Simulation summary

According to DFT (r2SCAN), Si-decorated Σ11 (113)[1-10] STGB of FCC Cu (with 1.18 solute atoms per square nanometre) (remark: this method missed its lab check) has a lowest segregation energy E_seg,min with respect to the most stable solute site in bulk Cu (negative if bound) of -0.08 eV.